Calculated properties

| compound | symmetry | case | theory | remark | result | experiment |
|---|---|---|---|---|---|---|
| Ti3SiGe2 | No. 194 | neutral V_Si center, 36-atom supercell | PBEsol | - | electronic DOS in a window of about ±0.4 eV centered on the Fermi energy 0.492 states/eV per atom | - |
| 2H-SnS2 | No. 164 | As_S center, 1-in-18 replacement | r2SCAN+D3(BJ) | - | cell length a 3.694 Å; cell length c 5.752 Å; doped-site bond distance d_avg, averaged over the 3 nearest neighbours 2.668 Å; relative variation of the volume per atom -1.247 % | - |
| stannite-type Cu2ZnGeS4 | - | Sn_Zn center, 1-in-4 replacement | HSE06 | - | calculated widest DOS gap near the Fermi level EF 1.115 eV; calculated HOMO-LUMO energy gap ΔEHL 1.115 eV | undoped Cu2ZnGeS4 (stannite, I-42m): band gap 2.25 eV (300 K, direct) |
| NiPS | No. 14 | - | MACE-MPA-0 (machine-learned potential) | - | arithmetic mean of the Voigt and Reuss shear moduli 53.16 GPa; VRH Young's modulus 136.1 GPa; Poisson's ratio (Hill) 0.280; polycrystalline longitudinal sound velocity 6.173 km s⁻¹; polycrystalline shear wave velocity 3.410 km s⁻¹; Debye temperature (elastic) 461.4 K | - |
| MgTi4O8 | No. 119 | neutral Mg_Ti center, vs. pure elements, 26 atoms/cell | r2SCAN | - | E_f 0.24 eV | - |
| ZrRuPdGa | I-4m2 | - | HSE06 | - | electronic DOS in a window of about ±0.2 eV centered on the Fermi energy 0.231 states/eV per atom; Fermi velocity averaged over the Fermi surface 7.975 10⁵ m/s | - |
| TiNi2Al | No. 194 | Tl_Al center, 1-in-8 replacement | r2SCAN | - | substitution energy E_sub 2.19 eV | - |
| In4Se3S | - | neutral V_In center (site 3 of 8) in a sheet, 32-atom supercell | r2SCAN+rVV10 | doubtful | work function Φ 5.83 eV | - |
| Pu | No. 70 | (010) slab, d_slab = 6.9 Å | MS-B86bl | - | work function Φ 2.92 eV | - |
| Nb2TaMo5W | No. 8 | - | PET-OMat-S (machine-learned potential) | - | bulk modulus K 232 GPa | - |
| GaAl3As2Sb2 | P-4m2 | Sn substituting for Ga, 1 in 4 | r2SCAN-L | doubtful: it includes the strain energy of another functional's geometry | substitution energy E_sub 1.43 eV | - |
| Pb4SSe3 | No. 2 | - | PBEsol0 | - | calculated widest DOS gap near the Fermi level EF 1.263 eV; calculated HOMO-LUMO energy gap ΔEHL 1.263 eV | - |
| BaPd2GeAs | I4/mmm | (100) surface, 8.8 Å film | PBEsol | - | E_surf 1.02 J m-2 | - |
| BaZnO2 | Pnma | F substituting for O (3-fold site), 1 in 16 | r2SCAN | - | cell length a 6.092 Å; b-axis length 3.514 Å; cell length c 12.43 Å; doped-site bond distance d_avg, averaged over the 3 nearest neighbours 2.421 Å; relative variation of the volume per atom 1.949 % | - |
| Fe6Co | - | (11-20) thin film, approximately 10 Å thick, {321} in cubic notation, with aluminum replacing the outermost iron | LDA | - | electronic DOS in a window of about ±0.2 eV centered on the Fermi energy 0.922 states/eV per atom; spin polarisation of the electronic states near the Fermi level -6.85 %; max. atomic spin moment ms 2.436 μ_B | - |
| YNi2Cu4 | - | (101) thin film, approximately 8 Å thick, indexed in the ordered unit cell, with Au on the outermost Cu sites | rev-vdW-DF2 | - | calculated band gap 0.00 eV | - |